interstitial H at the Σ3 (111)[1-10] symmetric tilt grain boundary in diamond-cubic Si, most stable site, charge +1, one solute atom per 1.16 nm² / r2SCAN (remark: no finite-size charge correction) / nearest Si neighbour distance from the H solute: 1.59 Å / Bader charge of the H solute: -0.76 e / μ<sub>Hirshfeld</sub>(H solute): 0.00 μB / Voronoi volume of the H solute: 18.8 Å^3